r2SCAN+rVV10 gives Nb3Mo18Tc4S47 (P31m) (remark: the magnetic order is undecided) a maximum local moment m_max of 2.88 Bohr magnetons, a net magnetization of 0.03 T and a lowest energy among non-FM spin configurations, referenced to FM of 0.0 meV per magnetic atom.